## sodium silver chloride NaAgCl6 [R-3]
HISS results
calculated smallest direct gap: 1.585 eV